Calculated properties

DFT-r2SCAN run on Pb3SSe2 (space group P2_1/m, monoclinic), (010)-oriented surface, 8.5 Å film finished: electron affinity χ = 3.27 eV